Simulation summary

We ran rev-vdW-DF2 on Se-substitutional N in freestanding ML GaSe (remark: a lower bound, as the guest's own compounds aren't counted; not checked against measurements) and found that its formation energy of the neutral defect under Ga-rich conditions, with μ_N referenced to N₂ gas is 1.01 eV and its formation energy of the neutral defect under Se-rich conditions, with μ_N referenced to N₂ gas is 2.07 eV.
When the reaction Si-H* + SiH3(NiPr2) → Si-SiH3* + HNiPr2 (ligand exchange on a hydrogen-ended surface) on H-terminated Si₀.₅Ge₀.₅(100)-(2×1) with one H per dimer atom (1.22 nm² supercell) is calculated with RPBE//r2SCAN+rVV10 (remark: not checked against measurements; one random arrangement of the alloy; the by-product is still bonded), the energy of the adsorbed products relative to the separated reactants, before desorption is 1.01 eV and the product desorption energy is -1.14 eV.
When W4 adsorbed on the fluorinated α-Al₂O₃(0001) surface with 15.3 bridging F atoms per nm² (most favorable adsorption geometry found, cluster unreacted with the surface) is calculated with HSE06+D3(BJ)//r2SCAN+rVV10 (remark: the same calculation in r2SCAN+rVV10 missed its lab check), the −E_form per atom of the adsorbed cluster, relative to isolated adatoms (positive = stable) is 2.94 eV, the per-atom atomisation energy of the adsorbed cluster into gas-phase atoms, leaving the clean slab is 3.27 eV and the E_frag (2 + 2 atoms, fragments adsorbed) is 5.06 eV.
When the (50-52) twin boundary of WC (WC structure) is calculated with DFT-r2SCAN, the largest interstitial void radius, measured to the nearest nucleus is 2.03 Å.
When the gas-phase dissociative electron attachment e⁻ + BH2(NMe2) → BH2⁻ + NMe2 is calculated with ωB97M-V//ωB97X-D3(BJ) (remark: not checked against measurements; a ground state's spin is unsure), the thermochemical reaction threshold ΔE(0 K) is 5.43 eV.
We ran DFT-PBEsol on the point defect Cr_Si in 3C-silicon carbide [No. 216] (charge-neutral, N↑ − N↓ = 2) (remark: from a small supercell, whose images affect the defect strongly) and found that its interatomic separation r(Cr-C) for the 4 C atoms closest to Cr is 1.93 Å and its Cr–C bond-stretching force constant (4 nearest C neighbours) is 10.0 eV/Å².
We ran transition-state theory on HSE06-D3(BJ)//r2SCAN+rVV10 on the reaction Ru(acac)2(CO)2 → Ru(acac)2(CO)* + CO (Ru(acac)2(CO)2 = bis(acetylacetonato)dicarbonylruthenium) on AlN(0001) with three NH₂ and one NH₃ per four surface Al atoms (A = 1.00 nm², P = 10 Pa) (remark: r2SCAN+rVV10 missed its lab check on sticking probabilities; crowded by its periodic images; the polar slab has an unscreened field; with estimated vibrations) and found that its log10 k_fwd (k_fwd in s⁻¹, adsorbed reactant) at 250 °C is -7.2.
We ran RPBE on r2SCAN+rVV10 geometries on isolated Ta atom on a suspended pristine InSe monolayer (remark: the same calculation in r2SCAN+rVV10 missed its lab check; the atom pulls one of the sheet's from its place) and found that its energy of the transition state for crossing the sheet, with the free atom as zero is -2.99 eV.